crystal	symmetry	system	functional	remark	result
NbOBrI$_{2}$	C2/m	+1% biaxial strain in the (010) plane, other dimensions held	r2SCAN+D3(BJ)	-	hole eff. mass (directional harmonic avg.) 1.094 m_e; strain energy 0.408 meV/atom; mean in-plane stress (negative in compression) 0.313 GPa
KInC$_{2}$O$_{6}$	R$\bar{3}$	-	mBJ	doubtful	hole eff. mass (directional harmonic avg.) 4.629 m_e
Sc6WO12	R-3	+2% uniaxial strain along [1-100]	r²SCAN	-	hole eff. mass (directional harmonic avg.) 1.119 m_e; strain energy 2.419 meV/atom; uniaxial normal stress (compression negative) 3.616 GPa
NaAlTe$_{2}$	I$\bar{4}$2d	-	optPBE-vdW	-	hole eff. mass (directional harmonic avg.) 0.484 m_e; Hill-averaged shear modulus G$_{H}$ 7.48 GPa; isotropic Young's modulus in the Voigt–Reuss–Hill (VRH) scheme 20.22 GPa; elastic tensor component C$_{11}$ 45.38 GPa; elastic tensor component C$_{12}$ 20.03 GPa
C20H20S2	P-1	at 2 GPa	HISS	doubtful	hole eff. mass (directional harmonic avg.) 1.802 m_e
POBr$_{3}$	Pmn2$_{1}$	on the lattice of POCl3	r2SCAN+D3(BJ)	-	hole eff. mass (directional harmonic avg.) 1.270 m_e
Be$_{2}$Si$_{2}$P$_{3}$As	C2	-	r²SCAN	-	hole eff. mass (directional harmonic avg.) 0.284 m_e; Hill-averaged shear modulus G$_{H}$ 73.32 GPa; isotropic Young's modulus in the Voigt–Reuss–Hill (VRH) scheme 175.3 GPa; Poisson's ratio from the Hill-averaged bulk and shear moduli 0.195; polycrystalline P-wave velocity 8.145 km s⁻¹
C$_{4}$H$_{9}$N$_{7}$	P2$_{1}$/m	at 4 GPa	r2SCAN+D3(BJ)	doubtful	hole eff. mass (directional harmonic avg.) 6.684 m_e
CuGaBr$_{4}$	I$\bar{4}$	-	AM05	doubtful	hole eff. mass (directional harmonic avg.) 2.337 m_e
MgZnNa4Si2Se8	Amm2	at 3 GPa	GGA-PBEsol	doubtful	hole eff. mass (directional harmonic avg.) 0.916 m_e
C$_{2}$H$_{8}$N$_{6}$NiS$_{2}$	P2$_{1}$/c	at 2 GPa	optB88-vdW	doubtful	hole eff. mass (directional harmonic avg.) 4.309 m_e
GeClBr	C2/m	at 2 GPa	GAM	doubtful	hole eff. mass (directional harmonic avg.) 1.380 m_e
SnCd$_{3}$S$_{4}$	Pm	-	DFT-LDA	-	hole eff. mass (directional harmonic avg.) 0.784 m_e
CsCN	Pmmn	-	r²SCAN	doubtful	hole eff. mass (directional harmonic avg.) 2.382 m_e
C$_{6}$Cl$_{4}$S$_{4}$	P2$_{1}$/c	-1.2% uniaxial strain along [001]	rVV10	doubtful	hole eff. mass (directional harmonic avg.) 3.094 m_e
C$_{8}$H$_{6}$O$_{2}$	P2$_{1}$/c	-	r2SCAN+D4	doubtful	hole eff. mass (directional harmonic avg.) 4.556 m_e
Cd3Zn4S5Se2	R3m	-	r²SCAN	-	hole eff. mass (directional harmonic avg.) 0.500 m_e
C$_{5}$H$_{6}$N$_{2}$O$_{5}$	P$\bar{1}$	-2.4% biaxial strain in the (001) plane	rVV10	-	hole eff. mass (directional harmonic avg.) 2.309 m_e; strain energy 1.180 meV/atom; mean in-plane stress (negative in compression) -0.845 GPa
FrKMnF$_{5}$	Pmmm	+3.6% shear strain between [001] and [100]	HSE	doubtful	hole eff. mass (directional harmonic avg.) 2.599 m_e
NaCu$_{2}$VSe$_{4}$	P$\bar{4}$2m	-	r²SCAN	doubtful	hole eff. mass (directional harmonic avg.) 0.694 m_e
C18H16Cl2N4O2Te2	P-1	-	MGGAC	-	hole eff. mass (directional harmonic avg.) 2.785 m_e
PtN$_{2}$	Pa$\bar{3}$	+1.5% uniaxial strain along [001]	mTASK	doubtful	hole eff. mass (directional harmonic avg.) 0.229 m_e
Al$_{7}$P$_{2}$Bi$_{3}$Sb$_{2}$	Cm	-	r²SCAN	-	hole eff. mass (directional harmonic avg.) 0.244 m_e
CdZn$_{6}$Se$_{7}$	R3m	-	r²SCAN	-	hole eff. mass (directional harmonic avg.) 0.442 m_e
RbIn$_{2}$TlSe$_{4}$	P$\bar{6}$m2	-	WC	-	hole eff. mass (directional harmonic avg.) 0.720 m_e
AgAlS2	R3m	-	SCAN	-	hole eff. mass (directional harmonic avg.) 0.653 m_e; median energy of optical transitions 6.326 eV
ZrTi3S8	R-3m	-	r2SCAN+D3(BJ)	-	hole eff. mass (directional harmonic avg.) 0.267 m_e
BeTe	P$\bar{3}$m1	-	GLLB-SC	-	hole eff. mass (directional harmonic avg.) 0.377 m_e
Cd$_{2}$MgWO$_{6}$	P2$_{1}$/c	-	AK13	-	hole eff. mass (directional harmonic avg.) 4.014 m_e; median energy of optical transitions 6.138 eV
YLuSi$_{2}$O$_{7}$	C2	-	mBJ	-	hole eff. mass (directional harmonic avg.) 3.876 m_e
CaBiSe2Br	C2/m	-	GGA-PBEsol	-	hole eff. mass (directional harmonic avg.) 1.677 m_e
vacancy-ordered double perovskite Rb$_{2}$SeBr$_{6}$	-	-	DFT-LDA	doubtful	hole eff. mass (directional harmonic avg.) 1.133 m_e